Calculated properties

Formula, Space group, Method, Remark, ΔEf [eV/atom]
La₃AlO (lanthanum aluminum oxide), #63, DFT-PBEsol, -, -1.28
Nb-Ru compound NbRu₃, #139, SevenNet-0 (machine-learned potential), -, -0.12
Nb-Ru-Co-Ag compound NbRuCoAg, #47, vdW-DF-cx, doubtful: it includes the strain energy of another functional's geometry, 0.11
Ba-Sr-In compound Ba₃Sr₂In₄, #164, r2SCAN+D3(BJ)-ATM, -, -0.48
Ba4GeBr4, C2/m, GAM, doubtful: it includes the strain energy of another functional's geometry, -1.52
Sb16 Se1 Te5, #10, PET-OMAD-S (machine-learned potential), doubtful: it includes the strain energy of another functional's geometry, -0.06
Al6 As6 Ga3 In1 Sb4, #5, DFT-r2SCAN, -, -0.37
Co-Al compound Co₂Al₃, #166, DFT-HSE06, doubtful: it includes the strain energy of another functional's geometry, -0.19
Sr-Pd-Au-Zn compound Sr₄PdAu₃Zn₄, #6, PET-OMat-S (machine-learned potential), -, -0.59
GaAl₂As₃ (gallium aluminum arsenide), #6, PET-MAD-S 1.6 (machine-learned potential), -, -0.56
MgIrAgIn, F-43m, PET-OMAD-S (machine-learned potential), -, -0.19
S2 Sn1 Te2 Zr1, #6, DFT (LDA), doubtful: it includes the strain energy of another functional's geometry, -0.74